| crystal | space group | case | functional | result |
|---|---|---|---|---|
| CsInHf2O6 | P4/mmm | at 9 GPa | GGA-PBE | (V − V_0)/V_0 -5.323 % |
| B2 TiRu | Pm-3m | -0.8% biaxial strain in the (110) plane | GGA-PBE | lowest ω_opt(Γ) (< 0 if imaginary) 217.4 cm-1 |